Calculated properties

PBEsol predicts that tetragonal BaSrIrO4 (#107) has a unit cell dimension a of 3.951 angstrom, a length of lattice vector c of 12.96 angstrom, a theoretical density of 7.897 g/cm3, a mean nearest-neighbour (NN) spacing of 2.162 angstrom, a distance from barium to the closest atom in its first coordination shell of 2.532 angstrom and a d_max from Ba to its first coordination shell of 2.853 angstrom.

PBE predicts that rhombohedral CuInAl4S8 (#160) has a unit cell dimension a of 7.174 angstrom, a length of lattice vector c of 17.78 angstrom, a theoretical density of 3.411 g/cm3, a mean nearest-neighbour (NN) spacing of 2.345 angstrom, a distance from aluminum to the closest atom in its first coordination shell of 2.319 angstrom and a d_max from Al to its first coordination shell of 2.561 angstrom.

r2SCAN gives hexagonal InGa2N3 (#186) a unit cell dimension a of 3.297 angstrom, a length of lattice vector c of 16.23 angstrom, a theoretical density of 6.439 g/cm3 and a mean nearest-neighbour (NN) spacing of 1.971 angstrom.

PBE+D3(BJ) gives monoclinic ZrSnS4 (#10) (-2% [001] uniaxial strain) a unit cell dimension a of 5.792 angstrom, a b of 3.655 angstrom, a length of lattice vector c of 6.283 angstrom, a theoretical density of 4.226 g/cm3, a mean nearest-neighbour (NN) spacing of 2.558 angstrom and a distance from sulfur to the closest atom in its first coordination shell of 2.556 angstrom.

PBE predicts that monoclinic Ti4CoNi3Si4 (#6) (-2% (001) biaxial strain) has a unit cell dimension a of 6.031 angstrom, a b of 3.588 angstrom, a length of lattice vector c of 7.123 angstrom, a theoretical density of 5.805 g/cm3, a mean nearest-neighbour (NN) spacing of 2.376 angstrom and a distance from silicon to the closest atom in its first coordination shell of 2.275 angstrom.

PBEsol gives monoclinic ordered ZnSnP1.5As0.5 (#5) (+1% (010) biaxial strain) a unit cell dimension a of 12.85 angstrom, a b of 5.609 angstrom, a length of lattice vector c of 5.737 angstrom, a theoretical density of 4.810 g/cm3, a mean nearest-neighbour (NN) spacing of 2.419 angstrom and a distance from phosphorus to the closest atom in its first coordination shell of 2.366 angstrom.

PBE gives BaSrTiRuO6 (P4mm) (-1.5% biaxial strain in the (110) plane) a unit cell dimension a of 3.963 angstrom, a length of lattice vector c of 7.923 angstrom, a theoretical density of 6.272 g/cm3, a mean nearest-neighbour (NN) spacing of 2.121 angstrom, a distance from oxygen to the closest atom in its first coordination shell of 1.900 angstrom and a d_max from O to its first coordination shell of 2.035 angstrom.

PBE predicts that rhombohedral ordered Ga1.5Al0.5O3 (#146) (-1% (0001) biaxial strain) has a unit cell dimension a of 4.951 angstrom, a length of lattice vector c of 13.59 angstrom, a theoretical density of 5.736 g/cm3, a mean nearest-neighbour (NN) spacing of 1.916 angstrom, a distance from aluminum to the closest atom in its first coordination shell of 1.888 angstrom and a d_max from Al to its first coordination shell of 1.980 angstrom.

PBE gives monoclinic ordered NiGe0.25Si0.75 (#6) (-0.8% [001] uniaxial strain) a unit cell dimension a of 5.209 angstrom, a b of 3.429 angstrom, a length of lattice vector c of 5.627 angstrom, a theoretical density of 6.470 g/cm3, a mean nearest-neighbour (NN) spacing of 2.302 angstrom and a distance from silicon to the closest atom in its first coordination shell of 2.279 angstrom.

PBEsol gives monoclinic ordered PbSe0.25S0.25Te0.5 (#10) a unit cell dimension a of 7.613 angstrom, a b of 4.400 angstrom, a length of lattice vector c of 7.620 angstrom, a theoretical density of 8.249 g/cm3, a mean nearest-neighbour (NN) spacing of 3.055 angstrom and a cell angle beta (conventional cell) of 109.5 °.

PBEsol gives CuInO2 (P3m1) (+2% uniaxial strain along [0001]) a unit cell dimension a of 3.416 angstrom, a length of lattice vector c of 5.449 angstrom, a theoretical density of 6.344 g/cm3, a mean nearest-neighbour (NN) spacing of 2.058 angstrom, a distance from oxygen to the closest atom in its first coordination shell of 2.001 angstrom and a d_max from O to its first coordination shell of 2.218 angstrom.

PBEsol gives orthorhombic Cu2CoSnS4 (#42) (+2% [001] uniaxial strain) a unit cell dimension a of 7.483 angstrom, a b of 7.509 angstrom, a length of lattice vector c of 10.70 angstrom, a theoretical density of 4.784 g/cm3, a mean nearest-neighbour (NN) spacing of 2.260 angstrom and a distance from cobalt to the closest atom in its first coordination shell of 2.214 angstrom. Measurements on unstrained Cu2CoSnS4 (tetragonal, I-42m) find a density of 4.577 g/cm³ (calculated from lattice parameters, X-ray).